Simulation summary

* B1 calcium sulphide, -1.2% axial strain in the [001] direction: GLLB-SC calculated band gap 4.49 eV [experiment: unstrained CaS (Fm-3m): band gap = 4.41 eV]
* Ga₂PSb (P-4m2, #115): revTPSS calculated band gap 0.20 eV
* AlBN2 (P-4m2): PBE calculated band gap 3.06 eV
* ZnS (F-43m), on the lattice of ZnSe: LDA calculated band gap 1.32 eV [experiment: unstrained ZnS (sphalerite, F-43m): band gap = 3.6 eV]
* HfNiGe (F-43m, #216): PBE calculated band gap 0.58 eV
* GaAl3P2As2 (P-4m2): r2SCAN+D3(BJ) calculated band gap 1.85 eV
* AlB₃N₄ (P-43m, #215): PBE0@PBE calculated band gap 5.63 eV
* thallium bismuth selenide (R-3m, #166): PBEsol calculated band gap 0.00 eV